First-principles data

According to DFT (r2SCAN), Hf3Ni2Si3 (No. 63) has a second-order elastic constant C11 of 297 GPa, a second-order elastic constant C12 of 150 GPa, a second-order elastic constant C13 of 95.6 GPa, a second-order elastic constant C22 of 266 GPa, a second-order elastic constant C23 of 118 GPa and a second-order elastic constant C33 of 326 GPa. According to DFT (r2SCAN), ilmenite sodium niobate has a second-order elastic constant C11 of 214 GPa, a second-order elastic constant C12 of 104 GPa, a second-order elastic constant C13 of 32.5 GPa, a second-order elastic constant C33 of 102 GPa, a second-order elastic constant C44 of 31.1 GPa and a second-order elastic constant C14 of 5.8 GPa. At the r2SCAN+rVV10 level, Ba2RhAg (R3m) shows a second-order elastic constant C11 of 49.9 GPa, a second-order elastic constant C12 of 38.7 GPa, a second-order elastic constant C13 of 5.4 GPa, a second-order elastic constant C33 of 21.6 GPa, a second-order elastic constant C44 of 1.9 GPa and a second-order elastic constant C14 of 0.9 GPa. According to r2SCAN+rVV10, K3CuP2S7 (No. 14) has a second-order elastic constant C46 of -0.1 GPa. According to r2SCAN+rVV10, Na2CaP2S6·8H2O (No. 15) has a second-order elastic constant C11 of 52.2 GPa, a second-order elastic constant C12 of 16.8 GPa, a second-order elastic constant C13 of 25.5 GPa, a second-order elastic constant C22 of 45.4 GPa, a second-order elastic constant C23 of 20.2 GPa and a second-order elastic constant C33 of 39.4 GPa. According to r2SCAN+rVV10, Ag2SbTe2 (P-1) has a second-order elastic constant C45 of 1.1 GPa, a second-order elastic constant C46 of -0.2 GPa and a second-order elastic constant C56 of -4.4 GPa. According to r2SCAN+rVV10, InSiSe (No. 166) has a second-order elastic constant C11 of 101 GPa, a second-order elastic constant C12 of 30.2 GPa, a second-order elastic constant C13 of 13.7 GPa, a second-order elastic constant C33 of 46.2 GPa, a second-order elastic constant C44 of 12.6 GPa and a second-order elastic constant C14 of -1.1 GPa. According to DFT (r2SCAN), ScNb2Mn9 (No. 12) has a second-order elastic constant C11 of 195 GPa, a second-order elastic constant C12 of 17.9 GPa, a second-order elastic constant C13 of 35.4 GPa, a second-order elastic constant C22 of 204 GPa, a second-order elastic constant C23 of 11.9 GPa and a second-order elastic constant C33 of 191 GPa. At the r2SCAN+rVV10 level, C4H16In2N2S7Sb2 (No. 15) shows a second-order elastic constant C11 of 28.0 GPa, a second-order elastic constant C12 of 7.9 GPa, a second-order elastic constant C13 of 9.7 GPa, a second-order elastic constant C22 of 47.9 GPa, a second-order elastic constant C23 of 7.9 GPa and a second-order elastic constant C33 of 23.0 GPa. At the r2SCAN+U level, LiFe(AsO4)(OH) (No. 2) shows a second-order elastic constant C45 of 2.5 GPa, a second-order elastic constant C46 of -6.1 GPa and a second-order elastic constant C56 of -1.5 GPa. At the DFT (r2SCAN) level, CaAs2 (No. 11) shows a second-order elastic constant C11 of 89.4 GPa, a second-order elastic constant C12 of 35.1 GPa, a second-order elastic constant C13 of 24.1 GPa, a second-order elastic constant C22 of 121 GPa, a second-order elastic constant C23 of 33.3 GPa and a second-order elastic constant C33 of 77.3 GPa. At the r2SCAN+rVV10 level, NbBSe (No. 166) shows a second-order elastic constant C11 of 284 GPa, a second-order elastic constant C12 of 59.9 GPa, a second-order elastic constant C13 of 18.7 GPa, a second-order elastic constant C33 of 76.8 GPa, a second-order elastic constant C44 of 19.8 GPa and a second-order elastic constant C14 of 1.2 GPa. According to DFT (r2SCAN), NbAl12 (No. 204) has a second-order elastic constant C11 of 131 GPa, a second-order elastic constant C12 of 58.2 GPa and a second-order elastic constant C44 of 22.5 GPa. According to r2SCAN+rVV10, C12H10Br3N2Sb (No. 2) has a second-order elastic constant C45 of -0.3 GPa, a second-order elastic constant C46 of -0.2 GPa and a second-order elastic constant C56 of 1.1 GPa. At the DFT (r2SCAN) level, chromium diantimonide (No. 15) shows a second-order elastic constant C44 of 38.4 GPa, a second-order elastic constant C55 of 27.7 GPa, a second-order elastic constant C66 of 27.0 GPa, a second-order elastic constant C15 of 1.6 GPa, a second-order elastic constant C25 of -5.3 GPa and a second-order elastic constant C35 of 2.6 GPa. According to DFT (r2SCAN), henmilite (Ca2Cu[B(OH)4]2(OH)4) has a second-order elastic constant C44 of 25.5 GPa, a second-order elastic constant C55 of 23.3 GPa, a second-order elastic constant C66 of 20.1 GPa, a second-order elastic constant C14 of -7.6 GPa, a second-order elastic constant C15 of -0.8 GPa and a second-order elastic constant C16 of 4.0 GPa. At the DFT (r2SCAN) level, Zr2GaGe (No. 11) shows a second-order elastic constant C46 of 29.1 GPa. At the r2SCAN+rVV10 level, Hg2TeBr3 (No. 14) shows a second-order elastic constant C11 of 31.4 GPa, a second-order elastic constant C12 of 17.3 GPa, a second-order elastic constant C13 of 13.1 GPa, a second-order elastic constant C22 of 43.9 GPa, a second-order elastic constant C23 of 17.5 GPa and a second-order elastic constant C33 of 29.8 GPa. According to DFT (r2SCAN), Zr5CS5 (No. 12) has a second-order elastic constant C46 of 1.2 GPa. According to r2SCAN+U+rVV10, CoTa2F12 (No. 2) has a second-order elastic constant C11 of 43.1 GPa, a second-order elastic constant C12 of 13.2 GPa, a second-order elastic constant C13 of 12.4 GPa, a second-order elastic constant C22 of 62.7 GPa, a second-order elastic constant C23 of 18.3 GPa and a second-order elastic constant C33 of 38.7 GPa. At the r2SCAN+U level, Sr4CoTaO8 (Cmmm) shows a second-order elastic constant C44 of 71.3 GPa, a second-order elastic constant C55 of 109 GPa and a second-order elastic constant C66 of 69.9 GPa. At the r2SCAN+rVV10 level, C5H10N2O6 (P21) shows a second-order elastic constant C44 of 11.1 GPa, a second-order elastic constant C55 of 6.1 GPa, a second-order elastic constant C66 of 5.7 GPa, a second-order elastic constant C15 of 0.3 GPa, a second-order elastic constant C25 of 3.4 GPa and a second-order elastic constant C35 of 2.6 GPa. According to DFT (r2SCAN), MnRhAs (No. 189) has a second-order elastic constant C11 of 231 GPa, a second-order elastic constant C12 of 123 GPa, a second-order elastic constant C13 of 104 GPa, a second-order elastic constant C33 of 203 GPa and a second-order elastic constant C44 of 48.9 GPa. According to DFT (r2SCAN), Cr3N (No. 20) has a second-order elastic constant C44 of 93.8 GPa, a second-order elastic constant C55 of 117 GPa and a second-order elastic constant C66 of 83.6 GPa.